First-principles data

Formula, Symmetry, System, Theory, Remark, Result
GeSiO4, I41md, -, LDA, -, lattice constant a 6.044 angstrom; lattice constant c 5.551 angstrom
VCoSi, "F-43m, cubic", "Si-site As (As_Si), 1 out of 8", r²SCAN, doubtful: it includes the strain energy of another functional's geometry, substitution energy 0.43 eV
Bi2Sb2STeSe4, "Pm, monoclinic", "2D form, layer count 2", HSE06@PBE, -, calculated band-gap energy 0.63 eV
Be2YTaSi2, P-3m1, "neutral Be interstitial, 24-atom cell, from the pure elements", LAK, doubtful: it includes the strain energy of another functional's geometry, defect formation enthalpy ΔHf 2.85 eV